Calculated properties

Compound	Case	Functional	Remark	Lowest of the three local vibrational mode (LVM) frequencies of Ar in the frozen host [1/cm]	ν2 of Ar (fixed host, ν1 ≤ ν2 ≤ ν3) [1/cm]	Wavenumber of the highest of three localised argon modes in a rigid host [1/cm]
additional Ar atom in a-Ru50Ta50	in one cell, at the most stable site, with nearby atoms Ru 2.44, Ru 2.67, Ta 2.67, Ru 2.75, Ta 2.75, Ta 2.77 Å away	r²SCAN	a most stable site has a host atom moved to another place, and a lower one may have been missed; a learned potential made the glass	148	170	228
additional Ar atom in a-Ti35Al15N50	in one cell, at the most stable site, with nearby atoms Ti 2.44, Al 2.70, N 2.70, N 2.76, Ti 2.89, Ti 3.03 Å away	r²SCAN	a most stable site has a host atom moved to another place, and a lower one may have been missed; a learned potential made the glass	151	224	256